Calculations on tetragonal CaLa8Ir4 [#87] with r²SCAN yield an E_f of -0.5 eV/atom.
With r²SCAN, we obtain for Ba2PBr [R-3m] an E_f of -1.9 eV/atom.
With r²SCAN, we obtain for rhombohedral Gd2Al3 [#166] an E_f of -0.5 eV/atom.
Calculations on tetragonal Pd6Au5As [#99] with r²SCAN yield an E_f of -0.1 eV/atom.
Calculations on hexagonal BaMo3Te3 [#176] with r²SCAN yield an E_f of -0.7 eV/atom.
Calculations on hexagonal Tm2Co3Os [#194] with revTPSS yield an E_f of -0.3 eV/atom.
Calculations on BaNpO4 [Pbcm] with HSE06 yield an E_f of -3.1 eV/atom.
With r²SCAN, we obtain for ThPb3 [Pm-3m] an E_f of -0.3 eV/atom.